DFT results

[HSE06-D3(BJ)//r2SCAN+rVV10] OH-functionalized amorphous SiO2 (4.1 groups/nm²), reaction O-H* + O-B(NMe2)2* → (O)2B(NMe2)* + HNMe2 (later ligand exchange; following O-H* + B(NMe2)3 → O-B(NMe2)2* + HNMe2; the grafted B is bonded to one O of the surface), 1.45 nm² cell (remark: one patch of a glass that a learned potential made): post-reaction slab LUMO (vs. vacuum, any volatile product removed) = -1.66 eV